Calculated properties

fluorinated (111) facet of bixbyite In₂O₃ carrying 3.4 F per square nanometre, ligand transfer F* + BCl3 → Cl* + BFCl2, which hands Cl to a top In atom (originally bonded to 3 O and 3 F), 1.78 nm² cell by transition-state theory on rev-vdW-DF2//r²SCAN+rVV10 (remark: r2SCAN+rVV10 missed its lab check on barriers; a higher saddle may lie on the way; a lower path may exist; the barrier may be largely the molecule's release from another site) -> log10(rate/s⁻¹) per free site, from the gas at 1 Torr and 350 °C 1.1, log10 of the surface reaction rate constant in s⁻¹ at 150 °C, from the adsorbed state -2.9, log10 of the surface reaction rate constant in s⁻¹ at 250 °C, from the adsorbed state 0.2, log10 of the surface reaction rate constant in s⁻¹ at 350 °C, from the adsorbed state 2.3
amorphous 3:1:1 indium-gallium-zinc oxide, O atom (bonded to 3 In and 1 Zn; 3.72 Å from the defect) at interstitial H (charge +1; as a hydroxyl; nearest metals In at 2.6 Å, In at 2.6 Å, In at 3.0 Å, Ga at 3.2 Å and In at 3.8 Å) by LAK on r²SCAN geometries (remark: such values missed their lab check; a learned potential made the glass) -> ¹⁷O C_Q -1.94 MHz